First-principles data

K (No. 229) by PBEsol -> Poisson's ratio from the Hill-averaged bulk and shear moduli 0.343; vs measured: Poisson's ratio = 0.35 (bcc, 298 K, annealed)
ordered Mg0.25Zn0.75O (No. 156), neutral Zn self-interstitial, 32-atom supercell, elemental reference states by BLYP (remark: doubtful: it includes the strain energy of another functional's geometry) -> formation energy 4.92 eV